Calculated properties

Task: estimate the ωB97X-D3(BJ) result for the Ni(CH₃)Cl···Ga(CH₃)₂Cl product complex formed by gas-phase ligand exchange between NiCl₂ and Ga(CH₃)₃ (in the S = 1 spin state).
Answer: d(Ni–Cl) for the bond broken by the reaction 2.27 angstrom, Mayer bond order of the reaction's scissile Ni–Cl bond 0.59, d(Ga–C) for the bond broken by the reaction 4.57 angstrom, Mayer bond order of the reaction's scissile Ga–C bond 0.00, r_Ni–C (bond formed during the reaction) 1.93 angstrom and Mayer bond order of the Ni–C bond formed in the reaction 1.06

Q: What does transition-state theory on r2SCAN+rVV10 give for one He atom in Hf₂Si₂O₅N₂ in the amorphous state (at one cell's bottleneck, in a ring of 2 Hf, 2 Si, 1 N and 3 O atoms, centred 1.87 Å from the nearest atom of the undisturbed glass, closest contact He to O 2.06 Å) (remark: not checked against measurements; a learned potential made the glass; uncertain by an order of magnitude or more; a real film may be far more permeable)?
A: The log10(P in mol/m/s/Pa) for the given cell, dilute-gas regime, 25 °C is -37.4, the log10(P in mol/m/s/Pa) for the given cell, dilute-gas regime, 200 °C is -28.6, the log10(P in mol/m/s/Pa) for the given cell, dilute-gas regime, 400 °C is -24.1 and the log10(P in mol/m/s/Pa) for the given cell, dilute-gas regime, 900 °C is -19.6.

Q: What does RPBE//rev-vdW-DF2 give for CH₂CCHNCH on the (101) face of Al/Cu-terminated θ-CuAl₂ (remark: the same calculation in rev-vdW-DF2 missed its lab check)?
A: The energy of formation from CH₄(g), NH₃(g) and H₂(g) is 7.12 eV.

Task: estimate the ωB97M-V/SMD//B3LYP-D4 result for the first intermediate along the pathway for aqueous Si–O cleavage by H₃PO₄ in SiO₂ modeled as the Si(OH)F₂-OSiH₃ cluster (4 further explicit waters, etchant at 1 mol/L, associative path; at this point: adduct).
Answer: WBI of the Si–O bond to the leaving group 0.70, net atomic charge of the silicon centre from intrinsic atomic orbitals 1.97 e and IAO-derived partial atomic charge on the O being displaced -1.02 e

Q: What does CCSD(T)//ωB97X-D3(BJ) give for the gas-phase protolysis TaClF4 + HCl → TaCl2F3 + HF (remark: the same calculation in ωB97M-V missed its lab check on activation energies; the saddle lies below the separated products; its basis overbinds saddles with such heavy atoms, so the barrier is probably too low)?
A: The 298 K activation enthalpy for the singlet channel measured from the separated-reactant asymptote is 18.9 kJ mol⁻¹.

Q: What does rev-vdW-DF2 give for a single Ir-for-Si substitution 2.6 Å under the mixed Si–Ti termination of Ti₅Si₃(0001) (remark: this method missed its lab check on pure metals; not fully relaxed)?
A: The reaction energy ΔE for host + Ir(s) → Ir-substituted host + Si(s) is 0.37 eV.

Q: What does rev-vdW-DF2 give for outward hopping of atomic Si at the Ru(101̄1) facet (1.5 Si/nm², subsurface (2.15–4.3 Å) → surface, most stable sites) (remark: not checked against measurements; metastable, as a structure with a displaced host atom lies over 1 eV lower; only for the fall into a nearer minimum, so the whole way out may be far slower; the saddle leads to a state with a displaced host atom)?
A: The pre-exp. factor (300 °C) is 5.2e+12 s⁻¹.

Q: What does finite-field PBEsol give for those unreacted Si-H bonds that were held in place (9 per cell) around the step SiH4(g) → SiH3* + H* (at two bonded surface atoms (bare Ge and bare Ge)) on Si(110) with adsorbed H covering the rest of the surface (1.3 nm² supercell) (remark: not checked against measurements; each bond is taken as a local mode)?
A: The integrated molar absorption coefficient summed over their IR stretching bands (before the step, field normal to the surface) is 65 km/mol.

Task: estimate the one-shot HSE06 on r2SCAN+rVV10 orbitals and geometries result for a free-standing (100) film of 7 cation layers cut from rock salt (Fm-3m) MgO (3×3 cell, bare, doped with 1 Sr for Mg per 79 Å² cell, dopants in the second cation layer) (remark: not checked against measurements).
Answer: solution energy (taking up rock-salt SrO and giving off rock-salt MgO) 2.754 eV per Sr

Q: What does r2SCAN + T-matrix and Boltzmann transport give for iridium incorporated on the zinc sublattice in IGZO (space group R3m) (ordered host, 1×10²⁰ defects per cm³ in charge state +3, at 300 K, within the RTA, excluding free-carrier scattering) (remark: this method missed its lab check on dopants that give free carriers; the defect's scattering is probably a little low; the real, disordered material conducts heat much less well)?
A: The frequency below which phonons carry 50% of the heat is 1.3 THz and the phonon mean free path ℓ at which the normalised accumulated κ is 50% is 280 nm.

Q: What does r2SCAN+rVV10 give for the reaction Cl(g) → Cl(surface) on Rh(100) slab, initially bare, with Cl surface coverage of 0.9 atoms per square nanometre (surface unit cell of 1.15 nm²) (remark: this method missed its lab check; its electronic state is in doubt)?
A: The mean differential reaction energy over the range from zero to this coverage is -4.06 eV.

Q: What does LAK on r2SCAN geometries give for an O atom (bonded to 1 In and 2 Ga; 3.18 Å from the defect) at an O vacancy with one H 3.0 Å away (charge -1; as H on metal; the missing O was bonded to 3 Ga; the metals nearest to the vacant site are Ga at 1.4 Å, Ga at 1.7 Å, Ga at 2.2 Å, Ga at 3.5 Å and Ga at 3.5 Å) in non-crystalline In-Ga oxide of metal composition In:Ga = 1:5 (remark: such values missed their lab check; a learned potential made the glass; metals trap two of the electrons, and in HSE06 such forms are almost never as stable as charge +1; includes a lasting rearrangement of the glass; the sign means little, as η is near 1)?
A: The C_Q (e²qQ/h) of ¹⁷O is 2.91 MHz.